First-principles data

DFT-HSE06 predicts that Si on La's site next to Sr on La's site in hexagonal La2O3 (P-3m1) (charge +1, spin 1/2, about C1 symmetry, nucleus: O with 5 La at 2.61 to 2.81 Å and 3 O at 2.80 to 2.98 Å, with the most spin) (remark: a lower, rearranged state exists) has an isotropic ¹⁷O hyperfine coupling a of -43.7 MHz, an axial ¹⁷O hyperfine coupling b (A∥ = a + 2b) of -126 MHz, a quadrupole coupling eQVzz/h of ¹⁷O of -15.5 MHz, a field-gradient asymmetry η of 0.01, a net spin on the atom (in its Voronoi cell) of 0.875 electrons and a net s spin on the atom (in its PAW sphere) of 0.012 electrons.

DFT-HSE06 predicts that the point defect Se_O in alpha-alumina (R-3c) (charge +1, spin 1/2, about C2 symmetry, nucleus: O with 4 Al at 1.83 to 1.98 Å, 2.92 Å from the atom with the most spin, mean of 2 alike) (remark: this charge is never the stable one) has an isotropic ¹⁷O hyperfine coupling a of -3.48 MHz, an axial ¹⁷O hyperfine coupling b (A∥ = a + 2b) of -2.18 MHz, a quadrupole coupling eQVzz/h of ¹⁷O of -2.53 MHz, a field-gradient asymmetry η of 0.88, a net spin on the atom (in its Voronoi cell) of 0.012 electrons and a net p spin on the atom (in its PAW sphere) of 0.009 electrons.

PBEsol on HSE06 geometries gives Ge_Y-F_O in cubic yttrium oxide (charge -1, spin 1/2, on the Y site with 6 O at a mean 2.28 Å, about C1 symmetry, nucleus: O with 3 Y at 2.18 to 2.20 Å, 3.18 Å from the atom with the most spin) an isotropic ¹⁷O hyperfine coupling a of -9.55 MHz, an axial ¹⁷O hyperfine coupling b (A∥ = a + 2b) of -2.55 MHz, a quadrupole coupling eQVzz/h of ¹⁷O of 0.75 MHz and a net spin on the atom (in its Voronoi cell) of 0.026 electrons.

DD-PBE0 on HSE06 geometries predicts that O_i-In_Ga in β-gallium oxide (C2/m) (charge -1, spin 1/2, on the Ga site with 6 O at a mean 2.00 Å, about C1 symmetry, nucleus: O with 3 Ga at 1.86 to 1.92 Å, 2.15 Å from the atom with the most spin) (remark: this charge is never the stable one) has an isotropic ¹⁷O hyperfine coupling a of -58.2 MHz, an axial ¹⁷O hyperfine coupling b (A∥ = a + 2b) of -29.3 MHz, a quadrupole coupling eQVzz/h of ¹⁷O of 3.93 MHz and a net spin on the atom (in its Voronoi cell) of 0.162 electrons.

r2SCAN on HSE06 geometries predicts that Ta_Zr-Mg_Zr in m-zirconia (charge 0, spin 1/2, about C1 symmetry, nucleus: O with 2 Zr at 2.02 Å and 1 Mg at 2.12 Å, 2.73 Å from the atom with the most spin) (remark: this charge is never the stable one; in a test radical the isotropic part was over 25% off the all-electron value) has an isotropic ¹⁷O hyperfine coupling a of -9.51 MHz and an axial ¹⁷O hyperfine coupling b (A∥ = a + 2b) of -9.08 MHz.

r2SCAN on HSE06 geometries gives Y_Hf-Mg_Hf in monoclinic hafnium oxide (charge 0, spin 1/2, about C1 symmetry, nucleus: O with 3 Hf at 2.05 to 2.14 Å, 3.28 Å from the atom with the most spin) (remark: in a test radical the isotropic part was over 25% off the all-electron value) an isotropic ¹⁷O hyperfine coupling a of -20.7 MHz and an axial ¹⁷O hyperfine coupling b (A∥ = a + 2b) of -16.8 MHz.

DFT-HSE06 gives Na_i-Hf_Si in α-quartz silica (P3221) (charge 0, spin 1/2, about C1 symmetry, nucleus: O with 1 Si at 1.60 Å and 1 Hf at 1.95 Å, 1.95 Å from the atom with the most spin) (remark: this charge is never the stable one) an isotropic ¹⁷O hyperfine coupling a of -8.95 MHz, an axial ¹⁷O hyperfine coupling b (A∥ = a + 2b) of -2.14 MHz, a quadrupole coupling eQVzz/h of ¹⁷O of -2.64 MHz, a field-gradient asymmetry η of 0.19, a net spin on the atom (in its Voronoi cell) of 0.050 electrons and a net s spin on the atom (in its PAW sphere) of 0.001 electrons.

r2SCAN on HSE06 geometries gives the point defect Os_Ge in argutite (germanium dioxide) (charge +1, spin 3/2, about D2h symmetry, nucleus: O with 3 Ge at 1.88 to 1.91 Å, 3.45 Å from the atom with the most spin, mean of 4 alike) (remark: the ground state is unsure; in a test radical the isotropic part was over 25% off the all-electron value) an isotropic ¹⁷O hyperfine coupling a of -3.28 MHz and an axial ¹⁷O hyperfine coupling b (A∥ = a + 2b) of -0.57 MHz.

DFT-HSE06 predicts that Ti on Mg's site next to a vacancy of Mg in MgO (Fm-3m) (charge -1, spin 1/2, about Cs symmetry, nucleus: O with 1 Ti at 1.95 Å and 4 Mg at 2.01 to 2.15 Å, 1.95 Å from the atom with the most spin) has an isotropic ¹⁷O hyperfine coupling a of 3.32 MHz, an axial ¹⁷O hyperfine coupling b (A∥ = a + 2b) of -0.93 MHz, a quadrupole coupling eQVzz/h of ¹⁷O of 1.43 MHz, a field-gradient asymmetry η of 0.04, a net spin on the atom (in its Voronoi cell) of -0.002 electrons and a net s spin on the atom (in its PAW sphere) of -0.001 electrons.

PBEsol on HSE06 geometries predicts that the point defect Cr_Ti in anatase titanium dioxide (I41/amd) (charge +2, spin 1, about Cs symmetry, nucleus: O with 1 Cr at 2.01 Å and 2 Ti at 2.13 to 2.24 Å, 2.01 Å from the atom with the most spin) (remark: a lower, rearranged state exists; the ground state is unsure; not a gapped ground state in this method) has an isotropic ¹⁷O hyperfine coupling a of -13.5 MHz, an axial ¹⁷O hyperfine coupling b (A∥ = a + 2b) of -49.7 MHz, a quadrupole coupling eQVzz/h of ¹⁷O of -9.20 MHz and a net spin on the atom (in its Voronoi cell) of 0.675 electrons.

PBEsol on HSE06 geometries gives Li on Zn's site next to N on O's site in wurtzite ZnO (P63mc) (charge -1, spin 1/2, about C3v symmetry, nucleus: O with 1 Li at 1.92 Å and 3 Zn at 1.93 to 1.94 Å, 3.35 Å from the atom with the most spin, mean of 3 alike) an isotropic ¹⁷O hyperfine coupling a of -0.76 MHz, an axial ¹⁷O hyperfine coupling b (A∥ = a + 2b) of -1.75 MHz, a quadrupole coupling eQVzz/h of ¹⁷O of 2.85 MHz and a net spin on the atom (in its Voronoi cell) of 0.009 electrons.

DD-PBE0 on HSE06 geometries predicts that Ta_Hf-Mg_Hf in HZO (Pc) (polar orthorhombic phase, Hf and Zr in alternate (001) planes, charge -2, spin 1/2, about C1 symmetry, nucleus: O with 2 Zr at 2.11 to 2.18 Å, 1 Mg at 2.14 Å and 1 Ta at 2.19 Å, 2.19 Å from the atom with the most spin) has an isotropic ¹⁷O hyperfine coupling a of 0.53 MHz, an axial ¹⁷O hyperfine coupling b (A∥ = a + 2b) of -3.99 MHz, a quadrupole coupling eQVzz/h of ¹⁷O of 0.96 MHz and a net spin on the atom (in its Voronoi cell) of 0.039 electrons.